Simulation summary

Calculations on monoclinic (P21/c) Hf0.5Zr0.5O2 with Si on 3.12% of the cation sites and uncompensated vacancies on 3.12% of the O sites (stress-free, one quasi-random Zr16Hf15SiO62 cell) with DFT-r2SCAN (remark: not checked against measurements) yield a relative energy (polar Pca2_1 phase = 0) of -36.2 meV per formula unit.

With rev-vdW-DF2, we obtain for CH$_3$* on Al-terminated θ-CuAl$_2$(001) with 3.3 dmap/nm² (1.83 nm² cell, dmap: 1-dimethylamino-2-propoxide) (remark: this method missed its lab check on clean surfaces) a binding energy to the surface (negative if bound) of -2.24 eV.

Calculations on anatase-type TiO$_2$ with Ti-site co-doping by 1 Ga and 1 P per 16 formula units (most stable arrangement identified, cell fully relaxed at 0 GPa) with DFT (LDA) (remark: the same calculation in r2SCAN+rVV10 missed its lab check; the rutile cell can't hold a distortion that may lower it; these methods wrongly put other TiO2 phases below rutile) yield an E$_{rel}$ (rutile reference) of -31.6 meV per formula unit.

Calculations on decohesion between adjacent (111) planes in monoclinic gallium oxide (Ga$_2$O$_3$) (C2/m) (isostructural with β-Ga2O3, a > c > b, 104° between a and c, split at a 1.16 Å gap between atomic planes, exposing oxygen on each side) with DFT-r2SCAN yield a normal traction T$_n$ at rigid opening δ = 0.15 Å of 22.7 GPa, a normal traction T$_n$ at rigid opening δ = 0.3 Å of 32.0 GPa, a normal traction T$_n$ at rigid opening δ = 0.45 Å of 33.6 GPa, a normal traction T$_n$ at rigid opening δ = 0.6 Å of 31.5 GPa, a normal traction T$_n$ at rigid opening δ = 0.8 Å of 26.4 GPa and a normal traction T$_n$ at rigid opening δ = 1.05 Å of 19.8 GPa.